Computed values

1. Hf3ZrC4 (space group Pm-3m): PBEsol formation energy -0.97 eV/atom
2. Bi2Zn2Sb4Te4Se2S5 (space group P-3m1): r²SCAN+rVV10 formation energy -0.37 eV/atom
3. NiS (nickel(II) sulfide) (space group P42/m): r2SCAN formation energy -0.43 eV/atom [lab value: NiS (millerite, R3m): formation enthalpy = -82 kJ/mol (298.15 K)]
4. Rb2WSb6O18(IO3)2 (space group P-3m1): HSE06+D3 formation energy -1.29 eV/atom
5. Cd2TeSe (space group Pna21): HSE06 formation energy -0.67 eV/atom
6. TlPbY15Ni15O56 (space group R-3m): r²SCAN+U formation energy -2.13 eV/atom
7. Ba7Ir2O13 (space group P-1): r2SCAN formation energy -2.27 eV/atom
8. Cs5Mo4AsO16 (space group P-1), non-spin-polarized: r2SCAN formation energy -2.14 eV/atom
9. Nb6AlPb (space group P4/nmm): r2SCAN formation energy -0.04 eV/atom
10. Ag5Nb8O24 (space group P1): r2SCAN formation energy -2.20 eV/atom
11. Mg15SnTe16 (space group I-43m): r2SCAN formation energy -0.98 eV/atom
12. Th7CoCu3Si9 (space group P-6): r2SCAN formation energy -0.58 eV/atom